{"formula": "trigonal GaNHF", "sg": "P3m1", "xc": "r2SCAN+rVV10", "barrier to sliding [meV/Å²]": 8.80, "barrier to sliding, at the harder gap if there are two [meV/Å²]": 8.80}
{"formula": "CsRbNa2(O2)2", "sg": "P-3m1", "case": "temperature: 300", "xc": "PET-MAD, anharmonic (SCPH) (on a structure that the potential relaxed and DFT didn't)", "lowest static frequency in the superlattice at 300 K by SCPH in a learned potential [cm⁻¹]": 31, "static frequency of the softest mode that doubles the cell at 300 K by SCPH in a learned potential [cm⁻¹]": 31, "static frequency of the lowest optical mode at Γ, if it's polar, at 300 K by SCPH in a learned potential [cm⁻¹]": 51, "anharmonicity σ at 300 K by SCPH in a learned potential": 0.33, "vibrational free energy at 300 K by SCPH in a learned potential [meV per atom]": -4.5, "temperature from which it is stable by SCPH in a learned potential [K]": 0.0}